At the DD-r2SCAN level, As on the O site in monoclinic hafnium(IV) oxide (in its lowest form at each charge) (remark: not checked against measurements) shows a (1-/1+) CTL above the VBM of 3.95 eV, a pressure coefficient of the (+1/-1) transition level relative to the valence band maximum of -5 meV/GPa and a rate of change with pressure of EC − ET for the (+1/-1) level of 12 meV/GPa.

According to HISS, Re on the Si site in 4H-carborundum (on the hexagonal site of Si, net spin 1 μB at charge 0 and 0 μB at charge -1) (remark: this method missed its lab check) has a (1-/0) CTL above the VBM of 3.04 eV and a (1-/0) CTL below the CBM of 0.64 eV.